Pd3Cd3Bi2 [Pm]; AM05 (remark: doubtful: it includes the strain energy of another functional's geometry); enthalpy of formation -0.2 eV atom⁻¹
Cd2InN [Cmcm]; PET-MAD-S 1.6 (machine-learned potential) (remark: doubtful: it relaxed to a cell whose proportions differ from the given one's by over 8%); enthalpy of formation 0.3 eV atom⁻¹